Simulation summary

Task: estimate the HSE12s result for manganese disulfide (P-3m1).
Answer: net magnetic moment 1.0 μB/atom

Q: What does PBEsol give for WMoRuCo5 (C2) (-1.6% uniaxial strain along [010])?
A: The density of states within about 0.4 eV of the Fermi level is 0.901 states/eV per atom, the energy relative to the unstrained cell is 4.133 meV/atom and the uniaxial stress, positive in tension is -7.155 GPa.

Q: What does HSE06 give for V4CrMn (P4/mmm) (+1.2% biaxial strain in the (100) plane)?
A: The density of states within about 0.2 eV of the Fermi level is 0.526 states/eV per atom.

Q: What does PBEsol give for Y3CoAg2 (P4/mmm)?
A: The net magnetic moment is 0.1 μB/atom.